Calculated properties

Task: estimate the PBEsol+DMFT result for a (100)-oriented MnCoGa surface (I4mm) (5.9 Å thick film).
Answer: calculated band gap 0.00 eV

Q: What does CAM-B3LYP give for a Fe-for-Nb substitution in fergusonite lanthanum niobate (C2/c) (on 1 of 4 sublattice sites)?
A: The calculated gap between filled and empty levels is 5.539 eV, the net spin moment of the cell is 3 μB and the largest spin moment on one atom is 2.347 μB.

Q: What does PET-OMAD-S (machine-learned potential) give for a Lu-for-Sc substitution (site 1 of 3) in Sc3Zr (C2/m) (on 1 of 24 sublattice sites)?
A: The substitution energy is 0.22 eV.

Q: What does vdW-DF3-opt1 give for Li substituting for Cu in Ca2CuO3 (Immm) (1 in 5)?
A: The density of states within about 0.4 eV of the Fermi level is 0.117 states/eV per atom.

Q: What does r2SCAN give for a Co-for-Pd substitution in RaPdO3 (P6_3mc) (on 1 of 6 sublattice sites) (remark: doubtful)?
A: The substitution energy is -0.76 eV.

Task: estimate the LDA result for a (10-10) film of Mg5Bi (film thickness ca. 8 Å, Miller–Bravais indices {11-20} in the hexagonal parent, Cd substitution at the outermost Mg positions).
Answer: work function 4.02 eV

Task: estimate the PET-OMat-S (machine-learned potential) result for Sc4Ir3 (R-3m).
Answer: bulk modulus 127 GPa

Q: What does optPBE-vdW give for neutral Sn on the Au site (site 2 of 3) in Y6Au5Sn (Cmmm) (36 atoms per supercell, pure elements as reference) (remark: doubtful: it includes the strain energy of another functional's geometry)?
A: The defect formation energy is 0.72 eV.

Q: What does HSE06 give for a Hf-for-Ti substitution in SnB2TiO6 (R-3) (on 1 of 4 sublattice sites)?
A: The calculated widest gap near the Fermi level is 3.380 eV and the calculated gap between filled and empty levels is 3.380 eV.

Q: What does GW (G0W0@r2SCAN) give for neutral Ge on the Si site in SnGeSi4N8 (I-4) (28-atom supercell)?
A: The calculated widest gap near the Fermi level is 4.503 eV and the calculated gap between filled and empty levels is 4.503 eV.

Task: estimate the r2SCAN result for Ba4Ca2SnGeTe8 (C2/m).
Answer: energy of formation -1.51 eV/atom

Task: estimate the mBEEF result for the (11-20) surface of Pt2NiSi4 (R-3m) (9.4 Å film).
Answer: density of states within about 0.2 eV of the Fermi level 0.417 states/eV per atom

Q: What does r2SCAN give for a (100)-oriented Ca5LaN4 surface (C2/m) (7.6 Å thick film)?
A: The density of states within about 0.2 eV of the Fermi level is 0.476 states/eV per atom.

Q: What does PBEsol give for a Ge-for-Sb substitution in Zn3SbI3 (Pm) (on 1 of 4 sublattice sites)?
A: The substitution energy is 0.93 eV.

Q: What does PBEsol give for a (010)-oriented Ba3Ag4Sn2 surface (C2/m) (9.6 Å thick film)?
A: The mean distance to the nearest neighbour is 2.941 Å, the distance between the film's outermost nuclei is 7.528 Å and the shortest distance between two atoms is 2.706 Å.

Q: What does r2SCAN give for neutral interstitial Fe in ThFe2Si2 (I4/mmm) (25-atom supercell)?
A: The density of states within about 0.4 eV of the Fermi level is 0.619 states/eV per atom.

Q: What does PBEsol give for a (001)-oriented LiCaAs surface (P4/nmm) (13.7 Å thick film)?
A: The surface energy is 0.60 J/m2.

Task: estimate the PET-OMat-S (machine-learned potential) result for Zr3TiCo4Ge4 (Pm).
Answer: bulk modulus 155 GPa

Q: What does LDA give for a (11-20)-oriented CsGaBiH surface (P3m1) (9.1 Å thick film) (remark: doubtful: it includes the strain energy of another functional's geometry)?
A: The surface energy is 0.44 J/m2.

Q: What does HSE06 give for a neutral vacancy on the Br sublattice in a sheet of scandium oxybromide (ScOBr) (24-atom supercell)?
A: The calculated widest gap near the Fermi level is 3.355 eV, the calculated gap between filled and empty levels is 1.277 eV, the net spin moment of the cell is 1 μB and the largest spin moment on one atom is 0.192 μB.

Q: What does PBEsol give for a (001)-oriented Hf2NbC3 surface (I4/mmm) (13.6 Å thick film)?
A: The density of states within about 0.2 eV of the Fermi level is 0.203 states/eV per atom.

Task: estimate the HSE06 result for the (010) surface of GaAlTe3 (Cc) (6.3 Å film).
Answer: surface energy 0.31 J/m2

Q: What does PET-MAD-S 1.6+D3(BJ) (machine-learned potential) give for Mg4NbSbAs6 (Cm)?
A: The energy of formation is -0.36 eV/atom.

Q: What does HSEsol give for a (100)-oriented surface of vanadium sesquioxide (V2O3) (C2/m) (9.9 Å thick film)?
A: The density of states within about 0.2 eV of the Fermi level is 0.191 states/eV per atom.

Q: What does r2SCAN give for a (110)-oriented LiPdH surface (P4/mmm) (21.4 Å thick film)?
A: The density of states within about 0.2 eV of the Fermi level is 0.129 states/eV per atom.

Q: What does HSE06 give for a neutral Lu vacancy in LiLuNiGe (F-43m) (32-atom cell, from the pure elements) (remark: doubtful: it includes the strain energy of another functional's geometry)?
A: The defect formation energy is 0.72 eV.

Task: estimate the r2SCAN result for a neutral N interstitial in Mg3Ir2PtIn3 (P-62m) (27-atom supercell).
Answer: density of states within about 0.4 eV of the Fermi level 0.396 states/eV per atom

Q: What does TASK give for neutral Ga on the La site in La2AuGa7 (P-4m2) (30-atom supercell)?
A: The density of states within about 0.4 eV of the Fermi level is 0.265 states/eV per atom.

Task: estimate the r2SCAN result for a (100)-oriented TiPtPdAu surface (I-4m2) (7.9 Å thick film).
Answer: density of states within about 0.2 eV of the Fermi level 0.887 states/eV per atom

Task: estimate the r2SCAN+D3(BJ) result for a (110)-oriented Ra2TlTaO6 surface (Fm-3m) (9.0 Å thick film) (remark: doubtful: it includes the strain energy of another functional's geometry).
Answer: surface energy 1.35 J/m2

Task: estimate the r2SCAN result for a (10-10)-oriented MnFeAs surface (P-62m) (16.1 Å thick film).
Answer: mean distance to the nearest neighbour 2.421 Å, distance between the film's outermost nuclei 15.19 Å and shortest distance between two atoms 2.328 Å

Task: estimate the PBEsol result for a (110)-oriented Cs3Au2Br surface (P4/mmm) (8.9 Å thick film).
Answer: surface energy 0.17 J/m2